Calculated properties

Q: What does PET-OMAD-S (machine-learned potential) give for BaCu₂As₂ (P4/nmm, tetragonal)?
A: The average volume per atom is 19.3 Å3/atom.